First-principles data

Compound & Space group & Theory & Result \\
\hline
HfNi2As & P63/mmc & r²SCAN & shear modulus 72.7 GPa; Young's modulus 192 GPa; Poisson ratio 0.32; density 11 g/cm³; hydrostatic bulk modulus 180 GPa; universal anisotropy index 0.22 \\
KV2(PO4)3 & Cc & r2SCAN+U & volume 12.8 Å³ per atom \\
beta-HfB₂O₅ & - & r²SCAN & mean Bader basin volume (Hf) 9.8 Å³; mean Bader basin volume (B) 1.1 Å³; mean Bader basin volume (O) 11.2 Å³ \\
Mg₁₄CdZnO₁₆ & P4/mmm, tetragonal & HSE & theoretical band gap 4.56 eV \\
CaAg₄Sb₂ & R3̄m, rhombohedral & r²SCAN & interband ε2 (3 eV) 15; interband ε2 (5 eV) 6.5 \\
Cs₂USeBr₅ & I4mm, tetragonal & r2SCAN+U & distance to the next valence band of its spin 0.00 eV \\
NiCoCm₂O₆ & R3̄, rhombohedral & r2SCAN+U & nearest neighbours (Co–O) 1.90 Å; nearest neighbours (Ni–O) 2.01 Å; nearest neighbours (Cm–O) 2.32 Å \\
Er2Ni2Al & Immm & r²SCAN & resistivity times mean free path along worst axis 27.1 ×10⁻¹⁶ Ω m² \\
PtGeS₃ & C2/m, monoclinic & r2SCAN+rVV10 & mean Bader charge (Pt) 0.28 e; mean Bader charge (Ge) 1.37 e; mean Bader charge (S) -0.55 e \\
CuScSnTe₃ & P2₁/m, monoclinic & r2SCAN+rVV10 & hole mass (along b) 0.25 m_e; hole mass (at 16° from a) 0.96 m_e; hole mass (at 16° from the normal to the ab plane) 1.2 m_e \\
(NH₄)₂ReF₆ & P3̄m1, trigonal & r2SCAN+rVV10 shifted to the HSE06 gap & onset of direct absorption at 1 per μm 4.21 eV; theoretical onset above band gap 0.07 eV; onset of direct absorption at 10 per μm 8.21 eV; direct absorption at 589 nm 0.00 per μm; efficiency of an ideal solar cell 0.5 μm thick by direct absorption 0.0 % \\
Ag₂MnGaS₄ & I4̄, tetragonal & r²SCAN & field gradient Vzz (Mn) -0.91 ×10²¹ V/m²; field gradient's asymmetry (Mn) 0.00; quadrupole coupling size (Mn) 7.24 MHz; highest NQR line (Mn) 2.17 MHz; field gradient Vzz (Ga) -0.39 ×10²¹ V/m²; field gradient's asymmetry (Ga) 0.00 \\